{"compound": "triclinic InSe3", "space_group": "P1", "method": "AMSET (on HSE06's bands)", "electron drift mobility in the photodiode [cm²/Vs]": 77.5, "photodiode hole mobility μ_h [cm²/Vs]": 6.4}
{"compound": "rhombohedral copper aluminum sulfide", "space_group": "R-3m", "method": "AMSET (on r2SCAN's bands)", "electron drift mobility in the photodiode [cm²/Vs]": 227.2, "photodiode hole mobility μ_h [cm²/Vs]": 62.6}
{"compound": "Ag2BiO3", "space_group": "Pnn2", "method": "AMSET (on r2SCAN's bands)", "electron drift mobility in the photodiode [cm²/Vs]": 3.0, "photodiode hole mobility μ_h [cm²/Vs]": 14.3}
{"compound": "perovskite lanthanum scandate", "method": "AMSET (on r2SCAN's bands)", "electron drift mobility in the photodiode [cm²/Vs]": 14.2, "photodiode hole mobility μ_h [cm²/Vs]": 4.5}
{"compound": "tetragonal silver orthosilicate", "space_group": "P4_2/n", "method": "AMSET (on r2SCAN's bands)", "electron drift mobility in the photodiode [cm²/Vs]": 17.3, "photodiode hole mobility μ_h [cm²/Vs]": 9.4}
{"compound": "tetragonal lead tellurite", "space_group": "P4_1", "method": "AMSET (on r2SCAN's bands)", "electron drift mobility in the photodiode [cm²/Vs]": 4.4, "photodiode hole mobility μ_h [cm²/Vs]": 1.7}
{"compound": "Ba3Sc2O5Br2", "space_group": "I4/mmm", "method": "AMSET (on r2SCAN's bands)", "electron drift mobility in the photodiode [cm²/Vs]": 27.6, "photodiode hole mobility μ_h [cm²/Vs]": 1.8}
{"compound": "orthorhombic Ca5N5P", "space_group": "Pbcm", "system": "wavelength: 280, thickness: 2000, diameter: 50, bias: 3, gap: HSE06, bands: semilocal", "method": "AMSET (on r2SCAN's bands)", "electron drift mobility in the photodiode [cm²/Vs]": 29.9, "photodiode hole mobility μ_h [cm²/Vs]": 2.0}
{"compound": "orthorhombic Au2BaGeS4", "space_group": "I222", "method": "AMSET (on HSE06's bands)", "electron drift mobility in the photodiode [cm²/Vs]": 40.5, "photodiode hole mobility μ_h [cm²/Vs]": 20.7}
{"compound": "monoclinic Ag5Ba2S6Y", "space_group": "C2/m", "method": "AMSET (on r2SCAN's bands)", "electron drift mobility in the photodiode [cm²/Vs]": 24.7, "photodiode hole mobility μ_h [cm²/Vs]": 9.4}
{"compound": "orthorhombic HfRb2S3", "space_group": "Pnma", "method": "AMSET (on r2SCAN's bands)", "electron drift mobility in the photodiode [cm²/Vs]": 6.9, "photodiode hole mobility μ_h [cm²/Vs]": 5.6}
{"compound": "triclinic aluminum orthovanadate", "space_group": "P-1", "method": "AMSET (on r2SCAN's bands)", "electron drift mobility in the photodiode [cm²/Vs]": 1.2, "photodiode hole mobility μ_h [cm²/Vs]": 6.8}
{"compound": "monoclinic Ca3O4Zn", "space_group": "Cm", "method": "AMSET (on r2SCAN's bands)", "electron drift mobility in the photodiode [cm²/Vs]": 41.0, "photodiode hole mobility μ_h [cm²/Vs]": 3.2}
{"compound": "triclinic KSbSe2", "space_group": "P-1", "method": "AMSET (on r2SCAN's bands)", "electron drift mobility in the photodiode [cm²/Vs]": 11.6, "photodiode hole mobility μ_h [cm²/Vs]": 0.9}
{"compound": "monoclinic P2S6SbTl", "space_group": "P2_1", "method": "AMSET (on r2SCAN's bands)", "electron drift mobility in the photodiode [cm²/Vs]": 3.8, "photodiode hole mobility μ_h [cm²/Vs]": 2.7}
{"compound": "cubic HgIn2O4", "space_group": "Fd-3m", "system": "wavelength: 520, thickness: 2000, diameter: 50, bias: 3, gap: HSE06, bands: semilocal, hole mobility: 20", "method": "AMSET (on r2SCAN's bands)", "remark": "with an input set by hand", "electron drift mobility in the photodiode [cm²/Vs]": 293.3}
{"compound": "tetragonal Ga4GeSb2Te", "space_group": "I-42m", "method": "AMSET (on HSE06's bands)", "electron drift mobility in the photodiode [cm²/Vs]": 5229.0, "photodiode hole mobility μ_h [cm²/Vs]": 494.8}
{"compound": "orthorhombic Ca3CdO4", "space_group": "Imm2", "system": "wavelength: 248, thickness: 2000, diameter: 50, bias: 3, gap: HSE06, bands: semilocal, electron mobility: 50", "method": "a device simulation on DFT inputs", "remark": "with an input set by hand", "electron drift mobility in the photodiode [cm²/Vs]": 50.0}
{"compound": "Ba3Sb2S7", "space_group": "C2/c", "method": "AMSET (on r2SCAN's bands)", "electron drift mobility in the photodiode [cm²/Vs]": 4.7, "photodiode hole mobility μ_h [cm²/Vs]": 1.6}
{"compound": "Ca5TaN5", "space_group": "Pbcm", "method": "AMSET (on r2SCAN's bands)", "electron drift mobility in the photodiode [cm²/Vs]": 76.8, "photodiode hole mobility μ_h [cm²/Vs]": 2.1}
{"compound": "monoclinic Cu2Se3Zr", "space_group": "C2/m", "system": "wavelength: 940, thickness: 600, diameter: 5, bias: 1.2, gap: HSE06, bands: hse06, shift: -0.08", "method": "AMSET (on HSE06's bands)", "remark": "with an input set by hand", "electron drift mobility in the photodiode [cm²/Vs]": 53.5, "photodiode hole mobility μ_h [cm²/Vs]": 104.2}
{"compound": "cubic bismuth orthosilicate", "space_group": "I-43d", "method": "AMSET (on r2SCAN's bands)", "electron drift mobility in the photodiode [cm²/Vs]": 5.1, "photodiode hole mobility μ_h [cm²/Vs]": 5.3}
{"compound": "monoclinic zirconium triselenide", "space_group": "P2_1/m", "method": "AMSET (on HSE06's bands)", "electron drift mobility in the photodiode [cm²/Vs]": 118.5, "photodiode hole mobility μ_h [cm²/Vs]": 80.8}
{"compound": "ScAlO3", "space_group": "P63cm", "system": "wavelength: 193, thickness: 2000, diameter: 50, bias: 3, gap: HSE06, bands: semilocal", "method": "AMSET (on r2SCAN's bands)", "electron drift mobility in the photodiode [cm²/Vs]": 7.6, "photodiode hole mobility μ_h [cm²/Vs]": 22.1}